formula, space group, method, net spin moment [μ_B/atom]
Y5ScFe2O2, Amm2, HISS, 0.35